Q: What does DFT-PBEsol give for yttrium fluoride(10-10) surface in P-3m1 (13.6-Å-thick slab)?
A: The average nearest-neighbor distance is 2.202 Å, the height difference between the highest and lowest nuclei in the film is 12.33 Å and the minimum interatomic distance is 2.156 Å.

Task: estimate the DFT-PBE result for monoclinic aluminum niobate(100) surface in C2/m (11.7-Å-thick slab).
Answer: average nearest-neighbor distance 1.873 Å, height difference between the highest and lowest nuclei in the film 10.25 Å and minimum interatomic distance 1.788 Å

Q: What does DFT-PBEsol give for a thin (111)-oriented layer of PtIn2 intermetallic (~15 Å thick, outermost In replaced by Al)?
A: The average nearest-neighbor distance is 2.705 Å, the vertical height h between the lowest and highest atoms is 11.74 Å and the minimum distance d_min from a substitution site to any atom in the rest of the slab is 2.632 Å.

Q: What does DFT-PBE give for the (11-20) facet of CoCuSi4 (cobalt copper silicide) in R-3m (5.8-Å-thick slab)?
A: The average nearest-neighbor distance is 2.341 Å, the height difference between the highest and lowest nuclei in the film is 4.072 Å and the minimum interatomic distance is 2.275 Å.

Q: What does DFT-PBE give for B1 niobium carbide(001) surface (9.0-Å-thick slab)?
A: The average nearest-neighbor distance is 2.142 Å, the height difference between the highest and lowest nuclei in the film is 6.779 Å and the minimum interatomic distance is 2.049 Å.

Task: estimate the DFT-PBE result for the (110) surface of CsCl-type RuSi in Pm-3m (4.2 Å film).
Answer: average nearest-neighbor distance 2.472 Å, height difference between the highest and lowest nuclei in the film 2.016 Å and minimum interatomic distance 2.472 Å

Task: estimate the DFT-PBE result for a (001) film of In (about 7 Å thick, with Sb for the outermost In).
Answer: average nearest-neighbor distance 3.330 Å, vertical height h between the lowest and highest atoms 4.650 Å and minimum distance d_min from a substitution site to any atom in the rest of the slab 3.330 Å

Task: estimate the PBE+D3(BJ) result for a sheet of CdI2-type MgBr2 in P-3m1 (1 layer).
Answer: average nearest-neighbor distance 2.677 Å, vertical height h between the lowest and highest atoms 3.035 Å and a-axis lattice constant 3.820 Å

Q: What does DFT-PBE give for the (110) facet of Li4BaN2 (lithium barium nitride) in I41/amd (5.5-Å-thick slab)?
A: The average nearest-neighbor distance is 1.998 Å, the height difference between the highest and lowest nuclei in the film is 5.364 Å and the minimum interatomic distance is 1.810 Å.

Task: estimate the PBE+D3(BJ) result for a sheet of HfTe5 in Cmcm (2 layers).
Answer: average nearest-neighbor distance 2.893 Å, vertical height h between the lowest and highest atoms 12.39 Å and avg. interlayer spacing 7.163 Å

Q: What does DFT-PBEsol give for the (010) surface of In3GaP2As2 in Cm (8.3 Å film)?
A: The average nearest-neighbor distance is 2.464 Å, the height difference between the highest and lowest nuclei in the film is 6.963 Å and the minimum interatomic distance is 2.327 Å.

Task: estimate the DFT-PBEsol result for the (11-20) facet of ZrWC2 (zirconium tungsten carbide) in P-6m2 (4.6-Å-thick slab).
Answer: average nearest-neighbor distance 2.077 Å, height difference between the highest and lowest nuclei in the film 3.179 Å and minimum interatomic distance 1.980 Å